{"compound": "Au2Th", "space_group": "#191", "method": "r2SCAN", "electrical resistivity of a square nanowire 8 nm wide at 300 K (r2SCAN) [μΩ cm]": 32.0}
{"compound": "Lu2CaPo4", "space_group": "#65", "method": "r2SCAN+rVV10", "magnetic moment per atom [μB per atom]": 0.00}